Simulation summary

When a Ba4SbBr5(010) slab (C2/m) (7.4 Å thick) is calculated with r2SCAN meta-GGA, the conduction band minimum below the vacuum level is 2.07 eV.